Computed values

compound	symmetry	case	theory	remark	result
SnSSe	-	sheet	DFT (PBEsol)	without LO-TO splitting	top optical phonon 340 cm-1
Mn$_{2}$FePd$_{9}$	P4/mmm, no. 123	on the lattice of Mn2FeNi9	DFT (PBE)	-	mean distance to the nearest neighbour 2.512 Å; mean distance from the Pd site to its 12 nearest neighbours 2.518 Å
Ti2S3Se	P3m1	-	DFT-LDA	-	volume 18.0 Å³/atom
PbSiGe$_{2}$	P2, no. 3	-	PET-OMat-S (machine-learned potential)	-	shear modulus (Hill average) 16.07 GPa; Young's modulus (Hill average) 43.67 GPa; Poisson's ratio (Hill average) 0.359; longitudinal speed of sound in a polycrystal 3.202 km/s; transverse speed of sound in a polycrystal 1.501 km/s; elastic Debye temperature 179.1 K
CaBiO$_{3}$	P2$_{1}$/c, no. 14	-	r2SCAN meta-GGA	-	volume 14.5 Å³/atom
antiperovskite Gd$_{3}$AlC	-	+0.5% biaxial strain in the (001) plane	DFT (PBE)	-	density of states within about 0.2 eV of the Fermi level 0.473 states/eV per atom; spin polarisation near the Fermi level -15.26 %; largest spin moment on one atom 6.821 μB; energy relative to the unstrained cell 0.505 meV/atom; mean in-plane stress, positive in tension 0.792 GPa
rhombohedral MoTiNa<sub>2</sub>O<sub>6</sub>	No. 146	-	DFT (PBEsol)	-	lattice constant a 5.393 Å; lattice constant c 13.40 Å; density 4.216 g/cm³; mean distance to the nearest neighbour 1.938 Å; shortest distance from Na to its first shell of neighbours 2.397 Å; longest distance from Na to its first shell of neighbours 2.538 Å
Pb$_{2}$ZrRuO$_{6}$	I4mm, no. 107	-	DFT (PBEsol)	-	density 8.873 g/cm³; mean distance to the nearest neighbour 2.110 Å; lattice constant a 5.711 Å; lattice constant c 8.064 Å; mean distance from the Ru site to its 6 nearest neighbours 1.964 Å